## thermal ALD growth of Ru on Ru(0001) with Ru(C6H6)(η⁴-TMM) in the first half-cycle and O3 in the second, doses: 10 Pa for 2 s then 100 Pa for 10 s, with 5 s purges, tmm: trimethylenemethane
a mean-field microkinetic model on RPBE//rev-vdW-DF2 (worse than guessing on published processes) results
remark: this model missed its lab check; the model has no sink for the precursor's carbon, so any that stays limits growth; no growth of Ru, with solid RuO2 favoured; that may be false, as this functional puts deposition too far uphill
net Ru gain per ALD cycle at a substrate temperature of 100 °C: 0.00 atoms/nm²
net Ru gain per ALD cycle at a substrate temperature of 200 °C: 0.00 atoms/nm²
net Ru gain per ALD cycle at a substrate temperature of 300 °C: 0.00 atoms/nm²